DFT results

Compound & Symmetry & Functional & V/N [Å3/atom] \\
\hline
Cu$_{4}$Co & R$\bar{3}$m, rhombohedral & PET-OMat-S (machine-learned potential) & 11.6 \\
ZnBe$_{3}$O$_{4}$ & Amm2, orthorhombic & PBE & 8.6 \\